| Compound | System | Method | Result |
|---|---|---|---|
| reactant complex of the gas-phase ligand exchange ZnCl2 + SiH3N(CH3)2 → Zn(N(CH3)2)Cl + SiH3Cl | singlet state | ωB97X-D3(BJ) | Si–Cl separation for the bond created by the reaction 3.43 angstrom; Si-Cl Mayer bond order (bond formed by the reaction) 0.05 |
| product complex of the gas-phase reaction SiCl3(CH2CH2CH3) + Si(OH)3(Si(OH)3) → Si(OH)3(SiCl2(CH2CH2CH3)) + SiCl(OH)3 | singlet; second reactant: a molecular model of an oxygen vacancy, which is an Si-Si bond; surface modeled: silica | ωB97X-D3(BJ) | Si–Cl separation for the bond created by the reaction 2.06 angstrom; Si-Cl Mayer bond order (bond formed by the reaction) 1.13 |
| gaseous SiCl2I | name: dichloroiodosilyl radical | ωB97X-D3(BJ) | distance from central Si to ligand Cl 2.043 angstrom; R_Si–I 2.412 angstrom; angle subtended at Si by two Cl atoms 108 °; Cl–Si–I interatomic angle 110 ° |
| gaseous SiCl2(NMe2)2 | name: dichlorobis(dimethylamino)silane | ωB97X-D3(BJ) | distance from central Si to ligand Cl 2.058 angstrom; distance from central Si to ligand N 1.693 angstrom; angle subtended at Si by two Cl atoms 105 °; smallest ∠(Cl–Si–N) 108 °; maximum Cl-Si-N angle 113 °; angle subtended at Si by two N atoms 110 ° |
| gaseous SiCl3(NHtBu) | name: (tert-butylamino)trichlorosilane | ωB97X-D3(BJ) | distance from central Si to ligand Cl 2.042 angstrom; R_Si–N 1.680 angstrom; smallest Cl–Si–Cl bond angle 105 °; max. bond angle Cl-Si-Cl 108 °; smallest ∠(Cl–Si–N) 106 °; maximum Cl-Si-N angle 114 ° |
| the gas-phase reaction Si(CH3)3(NHSi(CH3)3) + SiCl(OSiH3)3 → SiCl(CH3)3 + Si(CH3)3(NHSi(OSiH3)3) | second reactant: a molecular model of a chloride; surface modeled: silica | ωB97X-D3(BJ) | Si-Cl distance (new bond, first product) 2.08 angstrom; Mayer bond index for the Si-Cl bond formed in the first product 1.09; Hirshfeld charge q(Si) in the first product 0.39 e; Si-N bond length in the second product (bond formed by the reaction) 1.69 angstrom; Mayer bond order of the new Si-N bond in the second product 1.25; Hirshfeld charge q(Si) at the reaction site of product 2 0.58 e |